| compound | symmetry | system | theory | remark | result | observed |
|---|---|---|---|---|---|---|
| ordered Zr0.5Ti0.5As(11-20) | R3m | d_slab = 7.3 Å | r2SCAN | - | surface energy 1.44 J/m2 | - |
| Nb2V2S5Te3 | Pm | - | PBEsol+DMFT | - | calculated band gap 0.00 eV | - |
| Rh6NiAl5(010) | Cmmm | d_slab = 18.8 Å | HISS | doubtful | work function 4.75 eV | - |
| Cu8Sn3 | C2/m | - | PET-OMat-S (machine-learned potential) | - | formation energy 0.05 eV/atom | - |
| ordered Rb0.5Li0.5Br | Immm | - | PBEsol+D3 | - | formation energy -1.97 eV/atom | - |
| ordered ZrSnS3.5Se0.5 | Pm | - | r2SCAN+rVV10 | - | volume 23.6 Å³/atom | - |
| K3InBr4 | I4/mmm | - | HSE03 | - | calculated band gap 3.01 eV | - |
| Ba3Ti2SnO9 | Cmm2 | neutral O self-interstitial, supercell of 30 atoms | r2SCAN | - | largest shift of a host atom 0.698 Å | - |
| TiVC | I-4m2 | neutral C-site vacancy (next to 4 Ti and 2 V), supercell of 30 atoms | PBEsol | doubtful: the average over energy may be far from the value at the Fermi level itself, and can even change the other way | density of states within about 0.4 eV of the Fermi level 0.743 states/eV per atom | - |
| CaYPd4Ga2 | P-6m2 | neutral Ga vacancy, 32-atom cell, from the pure elements | r2SCAN | - | formation energy 2.31 eV | - |
| Sc2CrH6 | Fm-3m | Mo-for-Cr substitution, 1 of 4 replaced | r2SCAN | - | substitution energy 0.26 eV | - |
| Zr7C2N5 | P-1 | neutral N-on-C antisite, 28-atom cell | r2SCAN+SOC | - | density of states within about 0.4 eV of the Fermi level 0.293 states/eV per atom | - |
| Au2Ag | Fddd | Cd-for-Ag substitution, 1 of 8 replaced | BLYP | doubtful: it includes the strain energy of another functional's geometry | substitution energy -0.35 eV | - |
| AlSiCN(11-20) | P3m1 | d_slab = 10.8 Å | HSE06 | - | mean distance to the nearest neighbour 1.804 Å; distance between the film's outermost nuclei 9.310 Å; shortest distance between two atoms 1.671 Å | - |
| ordered Mg0.2Hg0.8S0.2Te0.8(010) | Imm2 | d_slab = 9.1 Å | PBEsol | - | surface energy 0.20 J/m2 | - |
| HfO2 | P4_2/nmc | Re-for-Hf substitution, 1 of 16 replaced | r2SCAN+rVV10 | doubtful | calculated widest gap near the Fermi level 2.004 eV | HfO2 (phase not stated): band gap 6.0 eV (gate dielectric) |
| Ba3Mg6Pt3AgAu2 | Fmm2 | - | SCAN+rVV10 | - | formation energy -0.77 eV/atom | - |
| YRuGa5 | P4/mmm | neutral He interstitial, 28-atom cell, from the pure elements | r2SCAN | - | formation energy 1.10 eV | - |
| MgCd2Se2Te(11-20) | P3m1 | d_slab = 6.6 Å | HSEsol | - | calculated band gap 2.53 eV | - |
| CoNiGe2(010) | Pmn2_1 | d_slab = 10.6 Å | PBEsol | - | density of states within about 0.2 eV of the Fermi level 0.800 states/eV per atom | - |
| Zr2TiRuN4 | P21/m | (010) surface, 8.0 Å film | HSE06 | doubtful: it includes the strain energy of another functional's geometry | surface energy 2.50 J/m2 | - |
| GaAl4N2As3(11-20) | R3m | d_slab = 5.5 Å | PET-OMAD-S (machine-learned potential) | doubtful: the cells may differ in a second way, such as a distortion that only some of them made, so their differences needn't come from the stated change | surface energy 0.52 J/m2 | - |
| L12 VCo3(111) | - | d_slab = 8.0 Å | PET-OMat-S (machine-learned potential) | - | surface energy 2.49 J/m2 | - |
| VSiSb | P4/nmm | neutral Si-on-Sb antisite, 24-atom cell | HSE06 | - | density of states within about 0.4 eV of the Fermi level 0.233 states/eV per atom | - |